C at the coincidence interface of Ru(0001) with Ta-terminated WC-type TaN(0001), one solute atom per 1.01 nm², matched at 16:13 surface cells, rotated by 13.9°, TaN strained by 2.2% and 2.2%; r2SCAN meta-GGA (remark: not checked against measurements; an idealized interface, with no sites tried inside the TaN; the host has moments that may be an artifact; the conductor would break within itself first); free-surface segregation energy from an interstitial site in bulk Ru (negative if bound), solute on the TaN fracture surface -2.50 eV
Ti3SiC2 (P63/mmc), Ru migration by the interstitial mechanism; r2SCAN meta-GGA; Q_Bader(Ru), lowest-energy state -1.50 e; magnetic moment of Ru in the lowest-energy state 0.0 μB; relaxation volume in the lowest-energy state 12.3 Å³; nearest ruthenium-silicon separation in the lowest-energy state 2.28 Å; nearest ruthenium-titanium separation in the lowest-energy state 2.52 Å
Ruddlesden-Popper form of Sr2TiO4, (001) layer, -0.5% equibiaxial strain, I4/mmm monodomain, Ruddlesden-Popper aristotype axes a ≤ b, constant-strain conditions at 0 K; DFT (PBEsol) (remark: the same calculation in r2SCAN+rVV10 missed its lab check); Tr(ε_static)/3 53.9; out-of-plane static dielectric constant 20.5; ε_s along a 70.6; static dielectric constant along b 70.6; static relative permittivity along the c axis 20.5
AlN(10-10) with NH2 and H coadsorbed one per site on all first-layer Al and N atoms respectively, band of the antisymmetric deformation of CH3 bonded to N (12 modes per cell) at the reacting site after the step N-H* + Hf(NMe2)4 → N-Hf(NMe2)3* + HNMe2, 0.9 nm² supercell; DFT (PBEsol) (remark: not checked against measurements; the product may have lower forms; rough, from few k-points); absolute IR intensity A per cell (E ∥ surface, both directions summed) 89 km/mol